{"formula": "orthorhombic perovskite yttrium scandate", "case": "V_O center, site 8d at 0.19 0.57 0.69", "xc": "r2SCAN with HSE06 band edges", "remark": "further charges may be stable", "double donor level (+2/+1) above E_v [eV]": 3.25, "double donor level (+2/+1) below E_c [eV]": 3.08, "donor level (+1/0) above E_v [eV]": 4.04, "donor level (+1/0) below E_c [eV]": 2.29, "acceptor level (0/−1) above E_v [eV]": 5.31, "acceptor level (0/−1) below E_c [eV]": 1.02}
{"formula": "SrSnTeO6", "sg": "P312", "case": "V_Sn center", "xc": "r2SCAN with HSE06 band edges", "transition level (−3/−4) above E_v [eV]": 4.53, "transition level (−3/−4) below E_c [eV]": 0.06}
{"formula": "cubic gallium arsenide", "case": "Cu_Ga-Li_i pair", "xc": "r²SCAN", "acceptor level (0/−1) above E_v [eV]": 0.13}
{"formula": "2H-MoSeS", "sg": "P63mc", "case": "Se on Mo's site", "xc": "HSE", "acceptor level (0/−1) above E_v [eV]": 0.73, "acceptor level (0/−1) below E_c [eV]": 0.63}